First-principles data

Q: What does DFT (PBEsol) give for monoclinic Sc<sub>2</sub>TaNbO<sub>8</sub> (space group P2, no. 3) (+2.4% [100] uniaxial strain)?
A: The calculated smallest direct gap is 3.645 eV.

Q: What does r²SCAN+rVV10 give for tetragonal Al<sub>3</sub>PAs<sub>2</sub> (space group I-4m2, no. 119)?
A: The volume per atom is 21.9 A^3/atom.